First-principles data

Formula  Symmetry  Case  Theory  Remark  Result
the a fault with a vector of about [0.59 -0.59 0.59], which began as the antiphase boundary on (1 2 1) with displacement vector 1/2[1 -1 1] in CsCl-type RuAl  -  -  r2SCAN + Landauer transport  this method missed its lab check on pure metals' clean boundaries; it slid to another displacement vector as it relaxed  area-specific resistance 1.19 fΩ m²; mean reflection coefficient for electrons 61.9 %; specific Landauer conductance (per unit area) 0.5205 ×10¹⁵ S/m²
amorphous InGaZnO4 (cooled at 270 K/ps)  -  Ga atom (neighbours O at 1.82, 1.86, 1.89 and 1.93 Å; nearest metal Zn at 3.27 Å; 2.43 Å from the defect) at interstitial H (charge +1; as a hydroxyl; nearest metals Ga at 2.4 Å, In at 2.6 Å, In at 2.8 Å, Zn at 2.9 Å and Ga at 3.1 Å)  r2SCAN ΔSCF  not checked against measurements; a learned potential made the glass; without the cell's charged background, about 0.2 eV higher per unit of positive charge  Ga 2p core-level binding energy shift relative to the Ga average in the defect-free film 0.28 eV
P21/c ZrO2 with 9.38% of the cations replaced by Pb, charge-balanced by O vacancies at 4.69% site concentration  -  zero pressure, one Zr29Pb3O61 SQS  r²SCAN  -  mean static k value at fixed strain 22.2; smallest principal component of the clamped static dielectric tensor 18.9; intermediate principal low-frequency dielectric constant at constant strain, ionic plus electronic 23.8; largest principal low-frequency dielectric constant, clamped (fixed strain) 24.0
GaP  P6_3mc, no. 186  I3 (T2) fault on the (0001) plane  LDA on r2SCAN geometries  not checked against measurements  fault energy per unit area -53.7 mJ/m²
amorphous In-Ga-Zn oxide (In:Ga:Zn = 2:1:3)  -  O atom (bonded to 3 In and 1 Zn; to 3 In and 2 Zn without the defect; 3.16 Å from the defect) at an O vacancy (charge 0; the missing O was bonded to 1 In and 2 Zn; nearest metals In at 1.2 Å, Zn at 2.3 Å, Zn at 2.4 Å, In at 3.0 Å and Zn at 3.1 Å)  r²SCAN  such values missed their lab check; a learned potential made the glass; includes a lasting rearrangement of the glass  ¹⁷O QCC (C_Q) 2.24 MHz; EFG asymmetry parameter η 0.81
substitutional F on the O site in amorphous In-Ga-O (In:Ga = 1:2)  -  fourfold oxygen site, Ga–O bonds of 1.88, 1.94, 2.03 and 2.07 Å before substitution, εF at the CBM, ½F2 and ½O2 as references  HSE06  a learned potential made the glass; not checked against measurements; one site in one model; includes a lasting rearrangement of the glass  E_form, charge state -1 0.81 eV
gas-phase conversion of Ga(C2H5)3 to Ga(C2H5)2I via protonolysis by HI with release of C2H6  -  -  CCSD(T)//ωB97X-D3(BJ)  -  heat of reaction ΔH at 298 K -167.4 kJ/mol
BN  F-43m  interstitial As  DD-RSH-CAM  a lower state may be missing; not converged with the cell's size; the guest may have taken a host atom's site; this method missed its lab check  charge-state transition level (3+/+) referenced to the VBM 1.94 eV; charge-state transition level (3+/+) under the CBM 4.60 eV; charge-state transition level (+/0) referenced to the VBM 3.31 eV; charge-state transition level (+/0) under the CBM 3.23 eV; charge-state transition level (0/-) referenced to the VBM 3.59 eV; charge-state transition level (0/-) under the CBM 2.95 eV
rutile-type TiO2 with 1 substitutional Ga on the Ti sublattice and 1 interstitial H per 8-formula-unit cell  -  lowest-energy arrangement identified, unstressed, P1, a ≤ b in the ideal rutile setting, single-domain constant-strain response at 0 K  r2SCAN+rVV10 with PBEsol's Born charges and ε∞  this method missed its lab check; the cell is polar, so this may be a frozen ferroelectric's response; undoped rutile TiO2 comes out much too soft  lowest principal static k-value 80.7; middle eigenvalue of ε_static 137; maximum principal static relative permittivity 178
atomic Cl adsorbed on β-Si3N4(0001) with 6.0 F and 6.0 NH per nm²  -  θ = 0.67 nm⁻²  r2SCAN+rVV10  not checked against measurements; the gap nearly closes, so it's sensitive to the cell and method  E_slab+ads − E_slab − E_ads,free -0.45 eV; adsorption energy referenced to half a gas-phase Cl2 molecule 0.86 eV
Cu-doped Σ19 (116)[1-10] symmetric tilt grain boundary in bcc Mo  -  lowest-energy site, one solute atom per 0.61 nm²  r²SCAN  -  shortest Cu–Mo interatomic distance involving the solute 2.53 Å; Q_Bader(Cu solute) -0.66 e; V_Vor(Cu solute) 14.0 Å^3
amorphous SiO2 with 4.1×10¹⁴ OH/cm²  -  Mo(CO)6 adsorbed on a full inhibitor layer of butylphosphonic acid (bound by BuPO3H2 + OH* → PC4H10O3* + H2O; 3.4 per nm²), 1.45 nm² of surface per supercell  transition-state theory on HSE06-D3(BJ)//r2SCAN+rVV10  not checked against measurements; one patch of a glass that a learned potential made; the slab has a lower form; with estimated vibrations  Arrhenius activation energy of molecular desorption at 250 °C 0.60 eV; log10 of the molecular desorption rate constant in s⁻¹ at 150 °C 9.3; log10 of the molecular desorption rate constant in s⁻¹ at 250 °C 10.7; log10 of the molecular desorption rate constant in s⁻¹ at 350 °C 11.6
monoclinic Hf0.5Zr0.5O2 (P21/c) alloyed with Te at 3.12% of the metal sites  -  zero pressure, one Zr16Hf15TeO64 SQS  HSE06  -  mean static k value at fixed strain 18.6; smallest principal component of the clamped static dielectric tensor 15.9; intermediate principal low-frequency dielectric constant at constant strain, ionic plus electronic 19.3; largest principal low-frequency dielectric constant, clamped (fixed strain) 20.7
amorphous phase of Zn2SiO4  -  reaction Zn-O + H2O → Zn-OH + H-O of one molecule with one Zn-O bond, at one 1.93 Å bond chosen for a low-lying TS, where the attacked Zn has 4 O neighbors and the leaving O has 1 Si and 2 Zn, at 107° and 117° to the bond  r2SCAN on r2SCAN+rVV10 geometries  barely checked against measurements; a learned potential made the glass; other bonds change too; probably about 0.2 eV too low, to judge by coupled cluster on molecules; the search is unsure in glasses with a metal; includes the molecule's move from another atom, where it may react more easily; the attacked bond doesn't fully break  activation energy Ea from the lowest-energy pre-reaction state at the bond 0.26 eV
amorphous oxide with a metal composition of In:Ga:Zn = 1:1:4  -  H atom (neighbours Ga at 1.58 Å (which has 4 O), Zn at 1.75 Å (3 O); nearest O at 2.60 and 2.77 Å) at an O vacancy holding one H (charge +1; as H on metal; the missing O was bonded to 1 Ga and 3 Zn; nearest metals Ga at 1.7 Å, Zn at 1.9 Å, Zn at 2.5 Å, Zn at 2.6 Å and Zn at 3.2 Å)  HSE06 on r2SCAN geometries  such values missed their lab check, which had only other elements; a learned potential made the glass; includes a lasting rearrangement of the glass  ²H QCC (C_Q) 0.098 MHz; EFG asymmetry parameter η 0.15
Hf0.5Zr0.5O2 (polar orthorhombic Pca2₁) doped with Sr on 6.25% of the cation sublattice and charge-balanced by vacancies on 3.12% of O sites  -  zero pressure, one Hf15Zr15Sr2O62 SQS  r2SCAN+rVV10  -  density (ρ) 7.952 g/cm³; effective polar-mode frequency 297 cm-1